First-principles data

When SrCaSb2O2Se3 [Cm] is calculated with OFR2 (remark: doubtful: the cell and its end members may not have kept one structure), the mixing energy relative to Ca2Sb2O2Se3 and Sr2Sb2O2Se3 in the C2/m structure is 3.101 meV atom⁻¹.